First-principles data

| crystal | space group | functional | result | lab value |
|---|---|---|---|---|
| hollandite-type MnO2 | - | r2SCAN | maximal altermagnetic spin-splitting energy 0.37 eV; average altermagnetic (AM) splitting of opposite-spin bands 0.064 eV | - |
| Li2CoS2 | P-4m2 | r2SCAN | density 2.77 g/cc; crystal binding energy relative to isolated atoms 3.75 eV atom⁻¹ | - |
| Cs2NiFeO4 | Cmc2_1 | r²SCAN+U | density 4.77 g/cc; energy relative to competing phases 32 meV/atom | - |
| full-Heusler Ru2TiSn | - | r2SCAN | density 10.01 g/cc; energy relative to competing phases -135 meV/atom; crystal binding energy relative to isolated atoms 5.76 eV atom⁻¹ | - |
| SnNb3S6 | P6_322 | PBE | density 4.54 g/cc; energy relative to competing phases -54 meV/atom; crystal binding energy relative to isolated atoms 5.32 eV atom⁻¹; N(EF) 0.31 per eV per atom | SnNb3S6 (hexagonal, Sn-intercalated NbS2): density = 4.707 g/cm³ (calculated from X-ray cell) |
| KCaF3 | Pm-3m | GW (G0W0 from r²SCAN) | theoretical bandgap energy 10.80 eV | KCaF3 (Pnma): band gap = 10.86 eV |
| Fe3Ni5Si6B2 | P1 | r2SCAN | net spin moment 0.00 μB per atom | - |
| BiHgOSeF | P4/nmm | optB86b-vdW | E_form -1.04 eV atom⁻¹ | - |